Crystal, Space group, Case, Method, Remark, Result, lab value
K3InBr4, I4/mmm, under biaxial strain of +3.6% in the (001) plane, PET-OMat-S (machine-learned potential), -, strain-induced change in total energy 8.873 meV per atom; average in-plane stress (tensile positive) 0.952 GPa, -
ScB2, P6/mmm, keeping the AlB2 lattice, DFT (PBEsol), -, calculated VBM–CBM gap 0.00 eV, "unstrained ScB2 (phase not stated): band gap = 0 eV (metallic, no gap)"
CsRb2Au3, P4/mmm, -, r2SCAN meta-GGA, without LO-TO splitting, highest Γ-point phonon frequency 93 cm⁻¹, -
Cd2SCl2, P-3m1, -, CAM-B3LYP, -, calculated VBM–CBM gap 5.73 eV, -
Ba2CdH6, P-3m1, on the lattice of Ba2MgH6, r2SCAN meta-GGA, -, "frequency of the lowest Γ-point optical mode (negative values denote imaginary frequencies) 84.14 cm⁻¹; orientationally averaged electronic relative permittivity εr,∞ 5.240; long-wavelength index of refraction (isotropic average) 2.289", -
NaAuC2, C2/m, -, DFT (PBEsol), doubtful, ε(0) 8.3, -
Zn2SiO4, Cmmm, -, DFT (PBEsol), doubtful, mh* (harmonic average over directions) 1.654 m₀, -
IrCo2Al2Ga, I4/mmm, -, PBEsol+DMFT, -, maximum PM-phase persistent d-shell moment 0.220 Bohr magnetons; instantaneous d-shell moment (maximum over sites) 1.337 Bohr magnetons; quasiparticle mass renormalisation 1.468, -
BaRh2Zn, C2/m, -, DFT (PBEsol), doubtful: it relaxed to a cell whose proportions differ from the given one's by over 8%, DOS within ~0.4 eV of EF 0.746 states/eV per atom, -
NaInO2, R-3m, -, mBJ, -, electron effective mass 0.43 m₀, -
FeIr2Al3, P4/mmm, -, DFT (PBEsol), -, ΔEf -0.77 eV atom⁻¹, -
B3 BeSe, -, "(111) in-plane biaxial strain of +2.4%, no out-of-plane cell relaxation", HLE17, -, calculated VBM–CBM gap 4.03 eV, unstrained BeSe (F-43m): band gap = 4.2 eV
TaCu3Zn2, P4/mmm, -, HSE06 hybrid DFT, -, ΔEf -0.02 eV atom⁻¹, -
WTiC, P-3m1, on the lattice of WMoC, r2SCAN meta-GGA, -, calculated VBM–CBM gap 0.00 eV, -
CsMg4As3, P4/mmm, -, PET-OMAD-S (machine-learned potential), -, incompressibility 28 GPa, -
Ti2Ru3AgAl2, I-4m2, -, DFT (PBEsol), without LO-TO splitting, highest Γ-point phonon frequency 376 cm⁻¹, -